{"compound": "monoclinic TlBi11In20O48", "space_group": "C2", "method": "r2SCANh", "volume [Å3/atom]": 14.7}
{"compound": "rhombohedral RbScTe2", "space_group": "R-3m", "method": "r2SCAN+rVV10", "volume [Å3/atom]": 33.6}
{"compound": "tetragonal Rh3GaTe", "space_group": "P4/nmm", "method": "r2SCAN", "volume [Å3/atom]": 16.5}
{"compound": "trigonal KZn2RhSe4", "space_group": "P-3m1", "method": "HSE06", "volume [Å3/atom]": 22.9}
{"compound": "Y8MgCd3Se16", "space_group": "P-4m2", "method": "r2SCAN+rVV10", "volume [Å3/atom]": 28.3}
{"compound": "Ti2Ni4AlGe", "space_group": "P4/mmm", "method": "r2SCAN", "volume [Å3/atom]": 12.4}
{"compound": "orthorhombic NiTiF8", "space_group": "Cmm2", "system": "ISPIN = 1", "method": "r2SCAN+rVV10", "volume [Å3/atom]": 11.5}
{"compound": "tetragonal FeCoB", "space_group": "P4/mbm", "method": "r2SCAN", "volume [Å3/atom]": 8.9}
{"compound": "hexagonal Ca4Ge2S3", "space_group": "P63/mmc", "method": "r2SCAN+rVV10", "volume [Å3/atom]": 23.1}
{"compound": "orthorhombic CsCu6O8", "space_group": "Immm", "method": "r2SCAN", "volume [Å3/atom]": 22.1}
{"compound": "triclinic Ni4V9O27", "space_group": "P1", "method": "r2SCAN+U", "volume [Å3/atom]": 11.0}
{"compound": "tetragonal YNiGa3Ge", "space_group": "I4mm", "method": "r2SCAN", "volume [Å3/atom]": 17.3}
{"compound": "tetragonal Cd4PS2Cl", "space_group": "I-4", "method": "r2SCAN+rVV10", "volume [Å3/atom]": 26.1}
{"compound": "cubic FeCo7", "space_group": "Fm-3m", "method": "r2SCAN", "volume [Å3/atom]": 11.0}
{"compound": "trigonal Li17Th2Bi5Te5", "space_group": "P3m1", "method": "r2SCAN+rVV10", "volume [Å3/atom]": 24.8}
{"compound": "In2Ti4N3", "space_group": "R-3m", "method": "r2SCAN", "volume [Å3/atom]": 13.2}